Within HSE03, neutral V_Ga (4-fold site) in Ca2Ir4ZnGa3 [P-4m2] (30-atom host supercell) is found to have a density of states within about 0.4 eV of the Fermi level of 0.442 states/eV per atom. Neutral V_C (site 3 of 6) in GeSiC3 [Cm] (30-atom host supercell) was studied in DFT (PBEsol), where its density of states within about 0.4 eV of the Fermi level equals 0.150 states/eV per atom.